compound; space group; case; theory; remark; result
FeCo2Sn; P4/mmm; +1.6% biaxial strain in the (001) plane, other dimensions held; MACE-MPA-0 (machine-learned potential); -; "strain energy per atom 7.698 meV per atom; average in-plane normal stress (+ tensile, − compressive) 5.541 GPa"
C₈H₆S₂; P2₁/c, #14; +2.4% shear strain between [001] and [010]; rVV10; -; "strain energy per atom 0.157 meV per atom; shear stress component 0.163 GPa"
Cs3K2AgSb2; R-3m; -2.4% biaxial strain in the (10-10) plane; r2SCAN meta-GGA; -; "strain energy per atom 5.960 meV per atom; average in-plane normal stress (+ tensile, − compressive) -0.941 GPa"
As₂Cd; I4₁22, #98; +2% biaxial strain in the (110) plane; DFT-LDA; -; "strain energy per atom 6.447 meV per atom; average in-plane normal stress (+ tensile, − compressive) 2.122 GPa"
tetragonal O₂Zr; -; +2.25% shear strain between [100] and [001]; r2SCAN meta-GGA; -; "strain energy per atom 0.535 meV per atom; shear stress component 0.666 GPa"
Al5P4Sb; R3m; +0.75% uniaxial strain along [0001]; PET-OMat-S (machine-learned potential); -; "strain energy per atom 0.569 meV per atom; uniaxial tensile stress (negative in compression) 1.039 GPa"
Ba₆O₈Sn; Fm3̄m, #225; -3% biaxial strain in the (001) plane; DFT (PBEsol); doubtful: two programs disagree under PBEsol; strain energy per atom 20.56 meV per atom
monoclinic BaBiO3; C2/m; +3% uniaxial strain along [001]; MACE-MPA-0 (machine-learned potential); -; "strain energy per atom 6.350 meV per atom; uniaxial tensile stress (negative in compression) 4.046 GPa"
O₁₂Se₃W; C2, #5; -1% uniaxial strain along [001]; r2SCAN meta-GGA; -; "strain energy per atom 0.893 meV per atom; uniaxial tensile stress (negative in compression) -2.544 GPa"
Cd₃Hg₂Te₆Zn; P3m1, #156; +0.8% biaxial strain in the (0001) plane; DFT (PBEsol); -; "strain energy per atom 0.901 meV per atom; average in-plane normal stress (+ tensile, − compressive) 0.603 GPa"
O3-CoNaO₂; -; +0.5% uniaxial strain along [1-100]; WC; -; "strain energy per atom 0.196 meV per atom; uniaxial tensile stress (negative in compression) 1.332 GPa"
Ba₃In₂O₆; I4/mmm, #139; -1.6% biaxial strain in the (001) plane; PET-OMat-S (machine-learned potential); -; "strain energy per atom 5.673 meV per atom; average in-plane normal stress (+ tensile, − compressive) -3.220 GPa"